DFT results

We ran DFT-PBEsol on ZnSe (R3m) (+1.5% biaxial strain in the (0001) plane, other dimensions held) and found that its hole mass (harmonic mean over directions) is 0.227 m_e, its energy relative to the unstrained cell is 4.326 meV/atom and its mean in-plane stress, positive in tension is 2.188 GPa. In experiments on unstrained ZnSe (zincblende, F-43m), the hole mass is 0.6 m_e (300 K).

We ran PBE+D3(BJ) on ordered W0.5Mo0.5S2 (R3m) (-1.5% uniaxial strain along [1-100]) and found that its hole mass (harmonic mean over directions) is 0.685 m_e, its energy relative to the unstrained cell is 2.948 meV/atom and its uniaxial stress, positive in tension is -3.547 GPa.